Task: estimate the PBEsol result for ordered Mg0.25Hg0.25Zn0.5Te in P3m1, no. 156.
Answer: single-crystal elastic constant C13 27.55 GPa, single-crystal elastic constant C33 82.02 GPa, single-crystal elastic constant C44 13.41 GPa, Voigt-Reuss-Hill Poisson ratio ν_VRH 0.331, vL (polycrystal) 3.343 km s⁻¹ and S-wave velocity of the polycrystalline material 1.680 km s⁻¹

Task: estimate the TM result for a Se_W[0] center (site 3 of 3) in ordered WSe0.5Te1.5 in P-6m2, no. 187 (48-atom supercell, referenced to the pure elements) (remark: doubtful: it includes the strain energy of another functional's geometry).
Answer: E_f 2.3 eV

Q: What does r²SCAN give for a Mo_Ta center in TaNb2W5 in I4/mmm, no. 139 (1-in-4 replacement)?
A: The density of states within about 0.4 eV of the Fermi energy is 0.471 states/eV per atom.

Q: What does HISS give for ordered Sn0.4Ge0.6Se0.2Te0.8 in R3m, no. 160?
A: The theoretical band gap Eg is 0.7 eV.

Q: What does PBEsol give for MnCo in P-3m1, no. 164?
A: The a is 2.440 Å, the unit cell dimension c is 7.806 Å, the mass density is 9.393 g/cc, the average nearest-neighbor distance is 2.387 Å and the shortest nearest-neighbor distance is 2.387 Å.

Q: What does PBEsol give for a (10-11) thin film of Ni2AuIn4 (approximately 7 Å thick, indexed in the ordered unit cell, with Sn on the outermost In sites)?
A: The theoretical band gap Eg is 0.0 eV.

Task: estimate the TASK result for Ca2SnSe4 in Pbam, no. 55.
Answer: me* 0.32 mₑ

Task: estimate the r²SCAN result for the (100) SrRuIrSi2 surface in I-4m2, no. 119 (8.3 Å thick film).
Answer: average nearest-neighbor distance 2.501 Å, height difference between the highest and lowest nuclei in the film 6.803 Å and shortest nearest-neighbor distance 2.294 Å

Task: estimate the PBEsol result for Bi2Sb2Te3 in R-3m, no. 166.
Answer: formation enthalpy -0.1 eV per atom

Q: What does r²SCAN+SOC give for Y2PdAg in Fm-3m, no. 225?
A: The density of states within about 0.4 eV of the Fermi energy is 0.642 states/eV per atom.

Q: What does TASK give for a Sc_Mg center (site 3 of 3) in Mg5P8 in C2/m, no. 12 (1-in-10 replacement)?
A: The theoretical largest energy gap near the Fermi level is 1.337 eV and the theoretical HOMO-LUMO energy gap ΔEHL is 0.000 eV.

Task: estimate the HSE06 result for a Ta_Zr center (8-fold site) in Zr5GaSn3 in P6_3/mcm, no. 193 (1-in-20 replacement).
Answer: energy of substitution 0.9 eV

Q: What does r²SCAN+rVV10 give for MnCoCdSi in P4mm, no. 99?
A: The net magnetic moment μ is 0.7 μB per atom.

Task: estimate the r²SCAN result for AgGaOS in P21/c.
Answer: a 9.352 Å, lattice parameter b 5.387 Å, unit cell dimension c 5.930 Å, mass density 5.101 g/cc, average nearest-neighbor distance 2.096 Å and lattice parameter β (conventional cell) 100.5 °

Task: estimate the vdW-DF2 result for a Ni_Ru[0] center in RuNi6Cu in P4/mmm, no. 123 (calculated in a cell of 32 atoms).
Answer: density of states within about 0.4 eV of the Fermi energy 1.510 states/eV per atom, spin polarisation in the vicinity of the Fermi level -16.81 %, total spin moment ms of the cell 8.056 Bohr magnetons and largest local spin magnetic moment μ_spin 0.575 Bohr magnetons

Q: What does r²SCAN+rVV10 give for ordered W0.5Mo0.5S0.5Se1.5 in P-6m2, no. 187?
A: The a is 3.267 Å and the unit cell dimension c is 25.95 Å.